Calculated properties

Calculations on Re2Be in I4/mmm with DFT (PBE) yield a D_calc of 16.49 g/cc, a decomposition energy (negative if stable) of 103 meV atom⁻¹, a cohesive energy E_c of 6.56 eV atom⁻¹ and a density of states at the Fermi level of 0.45 per eV per atom. Calculations on Ca5Mn2O8 in Immm with r²SCAN+U yield a maximum local moment m_max of 4.34 μ_B, a saturation magnetisation μ_0M_s of 0.00 T and an energy gain of the FM state over the most stable alternative spin configuration of -1 meV per magnetic atom. With DFT (r2SCAN), we obtain for TiVGe in I4/mmm a modulus of rigidity of 66 GPa and a Young's modulus of elasticity of 175 GPa. With DFT (PBE), we obtain for Mg2Zr5O12 in P1 a magnetization M of 0.00 μ_B/atom. With G0W0@r²SCAN, we obtain for LiTcO4 in Cmcm a smallest direct quasiparticle gap from G0W0 on top of r2SCAN of 5.85 eV and a minimum direct gap minus fundamental gap from G0W0 on top of r2SCAN of 0.00 eV. Calculations on CsMgNbO4 in F-43m with hybrid DFT (HSE06) yield a calculated E_g^dir of 5.57 eV. When HfO2 (monoclinic, P21/c) is measured, the formation enthalpy is -3.8457 eV/atom (298 K). With DFT (PBEsol), we obtain for hafnium(IV) oxide in C2/m an E_form of -3.40 eV atom⁻¹. With DFT (r2SCAN), we obtain for TaOsSi in P-62m a magnetization M of 0.00 μ_B/atom. With r²SCAN+U, we obtain for CrAs2O7 in P-1 (element: Li) an avg. E_bind of interstitial Li of 4.56 eV atom⁻¹, an average lithium insertion voltage of 4.56 V, a volumetric strain ΔV/V_0 due to filling with Li of 3.4 %, a number of Li atoms inserted per formula unit of 1 and an energy above competing phases after full Li insertion of 17 meV atom⁻¹. With DFT (r2SCAN), we obtain for WNiB in Pnma a magnetization M of 0.00 μ_B/atom. Calculations on MnPdSi in P-62m with DFT (r2SCAN) yield a maximum local moment m_max of 3.65 μ_B and a magnitude of the spin polarisation P at the Fermi energy of 37 %. Calculations on ScVCl2F4 in P1 (gap: own, wavelength: 589, thickness: 500) with r²SCAN+U with independent particles and r²SCAN+U's gap yield a high-frequency dielectric constant ε_∞ in the independent-particle approximation of 3.32. With DFT (r2SCAN), we obtain for Na2Fe2OSe2 in I4/mmm a calculated E_g^dir of 0.66 eV. Calculations on Tl2HgSnTe4 in I-42m with DFT (r2SCAN) yield a D_calc of 7.58 g/cc, a decomposition energy (negative if stable) of -6 meV atom⁻¹ and a cohesive energy E_c of 2.42 eV atom⁻¹. With DFT (r2SCAN), we obtain for Gd2AlBC2 in R-3m a cell volume per atom of 14.3 Å^3/atom. With HSE06 under pressure (with r²SCAN's cells and pressures), we obtain for RbAgF2 in Cmcm a HSE06 minimum direct gap deformation potential dE_g^dir/d ln V of 3.93 eV. Calculations on Li3AuO in Pm-3m with r²SCANh yield an E_form of -1.26 eV atom⁻¹. Calculations on wurtzite-derived Mg2SbN3 with r²SCAN+rVV10 yield a decomposition energy (negative if stable) of -32 meV atom⁻¹. Calculations on manganese(IV) oxide in R-3m (element: Li) with derived from the filling of voids (a learned potential's choice of filling) yield a theoretical specific capacity for lithium insertion of 285 mAh/g. Calculations on CsSr2TcO6 in I-4 with DFT (r2SCAN) yield a cell volume per atom of 15.6 Å^3/atom. Calculations on Ba2SiTeS3 in P21/m with HSEsol yield a calculated E_g of 3.16 eV. Calculations on BiCuF6 in R-3m with DFT (r2SCAN) yield a cell volume per atom of 11.5 Å^3/atom. With DFT (r2SCAN), we obtain for SrCuScS3 in Cmcm a D_calc of 4.03 g/cc, a decomposition energy (negative if stable) of -46 meV atom⁻¹ and a cohesive energy E_c of 4.96 eV atom⁻¹. With DFT (r2SCAN), we obtain for Ba3PBr3 in P21/m a bulk modulus B of 22 GPa.